{"compound": "AlPd2Sr", "space_group": "Pmmn, orthorhombic", "method": "r²SCAN", "electron-phonon interaction constant lambda": 0.213, "electron MFP at 300 K [nm]": 16.35}
{"compound": "ordered Mg0.75Cd0.25", "space_group": "Pm-3m, cubic", "method": "PBEsol", "electron-phonon interaction constant lambda": 0.332, "electron MFP at 300 K [nm]": 18.27}
{"compound": "InCu7", "space_group": "Fm-3m, cubic", "system": "on the lattice of Pt7In", "method": "PBEsol", "electron-phonon interaction constant lambda": 0.540, "electron MFP at 300 K [nm]": 8.104}
{"compound": "Si7C", "space_group": "Amm2, orthorhombic", "system": "-3% biaxial strain in the (010) plane", "method": "r²SCAN", "remark": "doubtful", "electron-phonon interaction constant lambda": 0.142, "electron MFP at 300 K [nm]": 19.36}